[SOGGA] InGa7P8 (space group R3m), Sb substituting for P (site 8 of 8), 1 in 24: calculated maximum bandgap in the neighbourhood of the Fermi energy = 1.043 eV, calculated energy separation between the highest filled and lowest empty states = 1.043 eV
[PET-MAD-S 1.6 (machine-learned potential)] tetragonal lanthanum zirconium silicide (LaZrSi) (space group P4/nmm): V/N = 24.8 Å^3/atom
[DFT-PBEsol] monoclinic intermetallic Zr5Cu2Al (space group C2/m), Si_Al center, 1/4 substitution (remark: doubtful: it relaxed to a cell whose proportions differ from the given one's by over 8%): mean density of states in a window of roughly ±0.4 eV centred on EF = 0.844 states/eV per atom
[DFT (LDA)] Cr3Si-type Nb3Rh, Sb_Rh center, 1/8 substitution: mean density of states in a window of roughly ±0.4 eV centred on EF = 0.916 states/eV per atom
[PET-OMAD-S (machine-learned potential)] Au2In (space group Cmc21): formation energy per atom = -0.15 eV per atom
[r2SCAN+D3(BJ)] trigonal HfSn2S2Se4 (space group P3m1), N_S center (next to 3 Hf), 1/8 substitution: lattice parameter a = 3.736 angstrom, unit cell dimension c = 18.25 angstrom, average bond length at the dopant site (3 nearest neighbors) = 2.065 angstrom, relative change in volume per atom = -1.831 %
[DFT-r2SCAN] HfScNi2Al10 (space group I4/mmm): theoretical density = 4.543 g/cc, average nearest-neighbor distance = 2.559 angstrom, lattice parameter a = 5.800 angstrom, unit cell dimension c = 13.27 angstrom, mean nearest-neighbour (NN) distance of hafnium for a coordination number of 12 = 2.879 angstrom, mean nearest-neighbour (NN) distance of scandium for a coordination number of 12 = 2.873 angstrom
[DFT-PBEsol] MgTiCuIn, (110) film, about 11 Å thick: lattice parameter a = 4.272 angstrom, lattice parameter b = 7.548 angstrom, average nearest-neighbor distance = 2.656 angstrom, vertical distance between the top and bottom atoms = 9.006 angstrom
[LAK] MoPd12 (space group Im-3), neutral Mo interstitial, 26-atom cell: mean density of states in a window of roughly ±0.4 eV centred on EF = 0.908 states/eV per atom
[PBEsol+D3] corundum-type In2O3 (space group R-3c), (11-20) surface, 8.3 Å film: CBM depth below vacuum = 5.71 eV [experiment: In2O3 (Ia-3): electron affinity 4.5 eV]
[v2-sregTM] orthorhombic hafnium zirconium nitride (HfZr2N) (space group Immm), (010) surface, 8.8 Å thick film: vacuum work function = 3.51 eV
[MACE-MPA-0 (machine-learned potential)] monoclinic Ta2MoGe2Si4 (space group C2): K0 = 230 GPa